Crystal; System; Functional; Remark; Lowest stable charge [e]
monoclinic HfO₂; Nb–N defect pair (NbHf–NO); HSE06 hybrid DFT; shallow levels aren't counted; -2